Calculated properties

clean TiN(100), surface Ti atom (bonded to 5 N, and to N of the adsorbate; 0.1 Å below the adsorbate-free surface's top heavy atom) beside intact adsorbed 1,2,4-triazole, adsorption density 0.86 nm⁻² by PBEsol ΔSCF on r2SCAN+rVV10 geometries (remark: its lab check passed, but had no case like this) -> EB(Ti 2p3/2) − EB(substrate Ti 2p3/2) 0.08 eV